First-principles data

According to r2SCAN on HSE06 geometries, the complex formed by Ti replacing Hf and Ba replacing Hf (Ti_Hf–Ba_Hf) in baddeleyite-type hafnium(IV) oxide (charge -1, spin 1/2, about C1 symmetry, nucleus: O with 1 Ti at 1.85 Å, 1 O at 2.04 Å, 1 Hf at 2.12 Å and 1 Ba at 2.51 Å, 2.04 Å from the atom with the most spin) (remark: this charge is never the stable one) has a ¹⁷O quadrupole coupling constant of -4.68 MHz and an atomic spin population (Voronoi partitioning) of 0.356 electrons. At the DD-PBE0 on HSE06 geometries level, the complex formed by Ti replacing Zr and F replacing O (Ti_Zr–F_O) in monoclinic zirconium(IV) oxide (charge -1, spin 1, on the O site with 3 Zr at a mean 2.09 Å, about C1 symmetry, nucleus: O with 3 Zr at 2.12 to 2.20 Å and 1 Ti at 2.29 Å, 2.29 Å from the atom with the most spin) (remark: the sign means little, as η is near 1) shows a ¹⁷O quadrupole coupling constant of -0.72 MHz. According to DD-PBE0 on HSE06 geometries, an interstitial Ta atom (Ta_i) in alpha-aluminum(III) oxide (charge +2, spin 1/2, about Ci symmetry, nucleus: O with 4 Al at 1.88 to 2.20 Å and 1 Ta at 2.11 Å, 2.11 Å from the atom with the most spin, mean of 2 alike) (remark: this charge is never the stable one; the sign means little, as η is near 1) has a ¹⁷O quadrupole coupling constant of -1.15 MHz. According to r2SCAN on HSE06 geometries, the complex formed by Sr replacing Hf and La replacing Zr (Sr_Hf–La_Zr) in hafnium zirconate (Pc) (polar orthorhombic phase, Hf and Zr in alternate (001) planes, charge 0, spin 1/2, about C1 symmetry, nucleus: O with 2 Zr at 2.14 to 2.20 Å, 1 Hf at 2.23 Å and 1 O at 2.26 Å, with the most spin) (remark: the defect's images may have set the spin's place) has a ¹⁷O quadrupole coupling constant of -6.80 MHz and an atomic spin population (Voronoi partitioning) of 0.490 electrons.